1. Q³ α-cristobalite SiO₂(101) surface (4.9 SiOH nm⁻²), band of the Si-O stretch of OH bonded to Si (mixed with the bend of OH bonded to Si; motion of the slab's own bonds; the lower in wavenumber of 2 such; 2 modes per cell) at the reacting site before the step O-MoOCl3* + NH3 → O-MoOCl2(NH2)* + HCl (earlier: MoOCl4 binds at O-H and loses Cl as HCl), supercell cross-section 1.6 nm²: DFT (PBEsol) (remark: not checked against measurements; less sure, as it couples to atoms that were held) I_IR per cell (E ⊥ surface) 58 km/mol
2. aminated m-HfO₂(001) surface with bridging NH₂ and bridging OH coverages of 3.8 and 3.8 nm⁻², respectively, O atom (bonded to N of the surface) of reacted O3 (split into HO2 (with H from the slab, on Hf) and H2NO (with NH2 from the slab, with no bond to the surface)), θ = 0.95 nm⁻²: PBEsol ΔSCF on r2SCAN+rVV10 geometries (remark: not checked against measurements; the surface is metastable, as it has a lower form; other products may be lower; less sure, as electrons probably drifted into a level that the hole pulls down) ΔBE(O 1s) vs. O bonded to O in O₃(g) -4.59 eV
3. wurtzite ZnO in P63mc, Na on Zn's site next to a vacancy of O, charge 0, spin 1/2, about Cs symmetry, nucleus: Zn with 3 O at 1.93 to 1.94 Å, with the most spin, mean of 2 alike: DD-PBE0 on HSE06 geometries (remark: this charge is never the stable one; the isotropic part lacks core polarization) isotropic hyperfine coupling constant of ⁶⁷Zn 107 MHz, axial component (A∥ − A_iso)/2 of the ⁶⁷Zn hyperfine tensor 6.87 MHz
4. SnO₂ in non-crystalline form, one H2O molecule, at rest in the deepest energy well of a single cell, centered 1.99 Å from the closest atom of the undisturbed matrix, with a closest contact of 1.45 Å between H and O: r2SCAN+rVV10 (remark: a learned potential made the glass; for the intact gas, which may also react with the glass) highest harmonic normal-mode frequency of the gas species with the glass network fixed 3070 cm-1, 2nd highest guest harmonic frequency in the frozen-host approximation 2620 cm-1, 3rd highest harmonic normal-mode frequency of the gas species with the glass network fixed 1660 cm-1, 4th highest harmonic frequency of the guest (host atoms fixed) 1160 cm-1, 5th highest harmonic frequency of the guest (host atoms fixed) 960 cm-1, 6th highest harmonic frequency of the guest (host atoms fixed) 840 cm-1
5. product adduct of the vapor-phase abstraction step TaI₅ + GeH₃ → TaI₄ + GeH₃I, S = 1/2: ωB97X-D3(BJ) Ta–I distance (bond broken in the reaction) 2.91 Å, Ta-I MBO (bond broken on reaction) 0.48, Ge-I internuclear distance for the bond formed in going from reactants to products 2.52 Å, Mayer bond index of the Ge-I bond that the reaction creates 0.92
6. α-alumina in R3̄c, no. 167, nearest-neighbor Cl_O–Cl_O pair, charge +1, spin 1/2, about C1 symmetry, nucleus: Al with 3 O at 1.78 to 1.80 Å, part of the defect and with the most spin: PBEsol on HSE06 geometries (remark: this charge is never the stable one) aluminum-27 nuclear quadrupole coupling eQV_zz/h 7.82 MHz, Voronoi spin population of the atom 0.341 electrons
7. V_N–2H complex near the Si₂N₂O/Si(001) interface, distance from interface 1 into the Si: 0.2 Å: r2SCAN meta-GGA (remark: one site in one model; the passivant doesn't stay bonded at the defect; not checked against measurements) energy released on binding 2 free H atoms, E_F at mid-gap of Si 5.12 eV
8. adsorbate-free Al(111), surface Al atom (bonded to 8 Al, and to Co of the adsorbate; 0.1 Å below the adsorbate-free surface's top heavy atom; one of 2 alike) beside the adsorbed product of the step Co(C5H5)(CO)* → Co(C5H5)* + CO* (earlier: CoCp(CO)2 dissociates at its bond to CO), θ = 0.91 nm⁻²: r2SCAN on r2SCAN+rVV10 geometries (remark: the product may have lower forms) Bader charge on Al in the ground state 0.61 e, Al Bader charge (core-hole state, incl. hole charge) -1.43 e
9. non-crystalline In-Ga oxide of metal composition In:Ga = 1:2, O atom (bonded to 2 In and 2 Ga at 1.83 to 2.62 Å), defect-free, melt-quenched sample 7: r2SCAN meta-GGA (remark: such values missed their lab check; a learned potential made the glass) ¹⁷O quadrupole coupling C_Q (eQV_zz/h) -3.36 MHz, quadrupolar asymmetry 0.62
10. 2×1-reconstructed (100) face of silicon with one hydrogen atom chemisorbed on every dimer atom, band of the antisymmetric C-H stretch of CH3 bonded to C (12 modes per cell) at the reacting site after the step Si-H* + Mo(NtBu)2(NMe2)2 → Si-Mo(NtBu)2(NMe2)* + HNMe2, supercell cross-section 1.2 nm²: rev-vdW-DF2 (remark: not checked against measurements; the product may have lower forms) I_IR per cell (E ⊥ surface) 32 km/mol
11. low-density a-InGaZnO₄ (ρ = 5.24 g/cm³), O atom (bonded to 2 In and 2 Zn; 3.98 Å from the defect) at an O vacancy with one H 3.1 Å away (charge -1; as H on metal; the missing O was bonded to 1 In, 2 Ga and 1 Zn; the metals nearest to the vacant site are Zn at 1.6 Å, In at 2.0 Å, Ga at 2.3 Å, In at 3.2 Å and Ga at 3.4 Å): HSE06 on r2SCAN geometries (remark: such values missed their lab check; a learned potential made the glass; it may ionize in a larger cell; metals trap two of the electrons, and in HSE06 such forms are almost never as stable as charge +1) ¹⁷O quadrupole coupling C_Q (eQV_zz/h) 3.24 MHz
12. α-gallium nitride, nearest-neighbor Li_Ga–Mn_Ga pair, charge 0, Cs symmetry, local vibrational mode: the 4th highest of 7, in a phonon gap: r2SCAN meta-GGA fractional contribution of the defect's lithium atom to the kinetic energy of the mode 0.30, proportion of the vibrational mode's kinetic energy carried by an N neighbour 1.99 Å away from the Li of the defect (greater share of 2 such neighbours) 0.18, KE(N)/KE(mode) for N at 1.99 Å from defect Li (lower ratio of 2 such atoms) 0.17, mode KE fraction on one nearby Ga 0.06, angle between the c axis and the displacement of the defect Li atom 87 deg
13. SiC in F-43m, cleavage on the (100) plane, cut between atomic planes 1.09 Å apart, with Si outermost on one side and C on the other: r2SCAN meta-GGA (remark: not checked against measurements; may depend on the slab's thickness) relaxed work of separation W_sep in the 1×1 surface cell (both surfaces combined) 9.91 J/m^2, unrelaxed work of separation (both surfaces combined) 10.69 J/m^2, rigid decohesion energy per bond crossing the cleavage plane 3.16 eV
14. freestanding Hf₀.₅Zr₀.₅O₂ membrane with (101) faces and 6 cation layers, derived from the tetragonal P42/nmc polymorph, indexed on a 3.6 × 3.6 × 5.2 Å cell, Hf and Zr in alternate planes, with 2 H2O taken up on each face, doped with 1 Si for Hf per 45 Å² cell, dopants in the second cation layer at the face with the higher vacuum level before doping: r2SCAN+rVV10 (remark: not checked against measurements) average effective coordination number of Si 4.0, mean distance from Si to its bonded neighbours 1.678 Å, mean QTAIM charge of Si 3.21 e, change in bond vectors far from the dopant atoms (mean) 0.03 Å
15. SrF₂ (111) surface, reaction Sr(PEt3)* + 2 F* → Sr vacancy + SrF2(PEt3)(g) at a top Sr atom (originally bonded to 7 F), 1.29 nm^2 surface supercell: ωB97M-V//r2SCAN+rVV10 (remark: not checked against measurements) E_des(etch product) 6.81 eV
16. solid Cd(C6H16N2)(hfac)2 (C6H16N2 has SMILES CCN(CC)CCN), molecular crystal, space group Pbca, 8 formula units per primitive cell, an ordered model of a disordered crystal: rev-vdW-DF2 (remark: this method missed its lab check on differences between like compounds; this functional's sublimation energies depend on the pseudopotentials) energy of sublimation in the static-lattice approximation 160.6 kJ/mol, heat of sublimation at 298 K (approximated as static energy − 2RT) 155.6 kJ/mol, energy required to separate the crystal into isolated molecules frozen at their crystal geometry 175.7 kJ/mol, energy change on relaxing an isolated molecule from its crystal geometry -15.1 kJ/mol
17. non-crystalline Ga-Zn oxide of metal composition Ga:Zn = 2:1, O atom (bonded to 2 Ga and 1 Zn at 1.82 to 1.95 Å), defect-free, melt-quenched sample 5: HSE06 on r2SCAN geometries (remark: such values missed their lab check; a learned potential made the glass) ¹⁷O quadrupole coupling C_Q (eQV_zz/h) 5.39 MHz
18. cation-codoped polar orthorhombic HfO₂ containing Sr (3.12% of cation sites) and Ta (6.25% of cation sites), unstressed, disorder represented by a single Hf₂₉Ta₂SrO₆₄ quasirandom cell: r2SCAN+rVV10 (remark: not checked against measurements) unit-cell edge length a 5.240 Å, b-axis lattice parameter 5.026 Å, lattice parameter c 5.055 Å
19. hydroxylated β-Ga2O3(010), with 5.8 terminal OH and 5.8 bridging OH per nm², surface Ga atom (bonded to 4 O, and to S of the adsorbate; 1.9 Å below the adsorbate-free surface's top heavy atom) beside the adsorbed product of the step OH* + H2S → SH* + H2O, coverage 0.73 per nm²: PBEsol ΔSCF on r2SCAN+rVV10 geometries (remark: its lab check passed, but had no case like this; its calibration, in a metal, may not carry over; the product may have lower forms) Ga 2p3/2 binding energy (referenced to the vacuum level of the adsorbate-free surface, calibrated to one measured line) 1122.33 eV
20. germanium in Fd3̄m, no. 227, fluorine interstitial at the 90° Shockley partial, Burgers vector 1/6⟨112⟩, line along ⟨110⟩, glide plane (111), core structure: glide set, with the single-period reconstruction, one defect per 16.1 Å of line: HSE06 on r2SCAN geometries (remark: the same calculation in r2SCAN missed its lab check in Si; the clean core has a lower form, which was corrected for; an electronic state is unsure) dislocation binding energy of the defect with charge -1, positive if attractive 0.63 eV
21. R3m phase of InGaZnO₄ with silicon impurities occupying 4% of the gallium lattice sites (4.9×10²⁰ per cm³), crystal with separate Ga and Zn layers, neutral dopants in a periodic supercell, undoped r2SCAN lattice parameters, without SOC: LAK on r2SCAN geometries (remark: not checked against measurements) electron–dopant scattering potential (rms matrix element × cell volume) for states 0.50 Å⁻¹ apart and 0.80 eV from the band edge 28 eV Å³
22. As vacancy in the interfacial region of pseudomorphic Al₀.₂₅Ga₀.₇₅As on GaAs(001), 6.4 Å into the GaAs from interface 1, at a site bonded to 4 Ga, Fermi level at the VBM of GaAs, against grey As: r2SCAN meta-GGA (remark: one site in one model; not checked against measurements) defect formation energy E_f for q = +3 3.81 eV, defect formation energy E_f for q = +2 3.65 eV, defect formation energy E_f for q = +1 3.25 eV, defect formation energy E_f for q = 0 3.74 eV, defect formation energy E_f for q = -1 4.15 eV
23. Ru(0001), with a quarter layer of O in hcp hollows (2×2), O atom (bonded to H and Si, and to Ru of the surface; donating an H bond to O) of intact adsorbed SiMe3(OH), coverage 0.99 per nm²: RPBE ΔSCF on r2SCAN+rVV10 geometries (remark: not checked against measurements) core-level O 1s binding-energy shift (relative to O bonded to H and Si in gaseous SiMe3(OH), after adding the adsorbate-free surface's work function) -0.70 eV
24. an O dangling bond (backed by one Si) with added H near the interface of SiO2 on 3C-SiC(001), 3.6 Å into the amorphous SiO2 from interface 1: HSE06 hybrid DFT (remark: one site in one model; its depth differs with its charge; a lower structure may be missing; this method missed its lab check) binding energy (positive if bound) relative to a free H atom (Fermi level at the CBM of 3C-SiC) 4.60 eV
25. Mn at the Σ5 CSL twist boundary on the (001) plane of fcc Cu, Cu-site substitution, solute areal density 1.56 nm⁻²: DFT-LDA μ(Mn solute) 3.66 μ_B
26. iridium monosilicide in Pnma, no. 62, bound I–vacancy pair, with the vacancy on the Si site,, I coordination: 6 Ir + 4 Si, incl. E_f of the Si vacancy, μ_I from I2(g), μ_Si from elemental Si: PBEsol on rescaled r2SCAN geometries (remark: not checked against measurements) dissolution energy neglecting zero-point vibrations 3.85 eV, E_sol incl. r2SCAN ZPE 3.88 eV
27. osmium monosilicide in Pm3̄m, no. 221, freestanding 1.03-nm-thick (100)-oriented thin film, 7-layer slab, Si-terminated on both sides: RPBE on rescaled r2SCAN geometries (remark: not checked against measurements) E − E_bulk per atom (0 K, μ of excess atoms set to that of diamond-cubic Si) 0.304 eV atom⁻¹, excess energy normalized by nominal surface area (T = 0 K, extra atoms referred to diamond-phase Si) 1.93 J/m^2
28. monoclinic zirconia in P2₁/c, no. 14, nearest-neighbor Al_Zr–C_O pair, charge +1, on the O site with 3 Zr at 2.05 to 2.16 Å, atom: Zr with 6 O at 2.05 to 2.31 Å and 1 C at 2.39 Å, 2.2 Å from the defect: HSE06 ΔSCF on r2SCAN geometries (remark: such values missed their lab check, which had only other elements) Zr 3d XPS chemical shift relative to the defect-free host -0.62 eV
29. bimolecular oxidative-addition reaction between RhH(PF₃)₃(g) and H₂O(g) producing RhH₂(OH)(PF₃)₃(g): PBE0-D3(BJ)//ωB97X-D3(BJ) (remark: the same calculation in ωB97M-V missed its lab check on activation energies) activation enthalpy ΔH‡ at 298 K for the singlet pathway from isolated reactants 130.6 kJ/mol
30. non-crystalline In-Ga oxide of metal composition In:Ga = 2:1, O atom (bonded to 1 In and 2 Ga; 3.24 Å from the defect) at an O vacancy (charge +2; the missing O was bonded to 3 In; nearest metals In at 2.3 Å, In at 2.6 Å, Ga at 2.9 Å, In at 3.3 Å and Ga at 3.4 Å): LAK on r2SCAN geometries (remark: such values missed their lab check; a learned potential made the glass) ¹⁷O quadrupole coupling C_Q (eQV_zz/h) 5.31 MHz
31. non-crystalline In-Ga oxide of metal composition In:Ga = 1:5, Ga atom (bonded to 5 O at 1.90 to 2.00 Å), defect-free, melt-quenched sample 5: HSE06 on r2SCAN geometries (remark: such values missed their lab check; a learned potential made the glass) NQCC C_Q for Ga-71 -13.4 MHz
32. indium phosphide in F4̄3m, no. 216, ordered alloy with sulfur at a site fraction x = 1/8 on the phosphorus sublattice, F4̄3m In₈P₇S cell, zero net charge, [111] tensile loading, transverse and shear stresses relaxed: r2SCAN meta-GGA true tensile stress at 13.8% strain 9.55 GPa, true tensile stress at 14.4% strain 9.61 GPa, true tensile stress at 14.7% strain 9.45 GPa, true tensile stress at 15% strain 8.77 GPa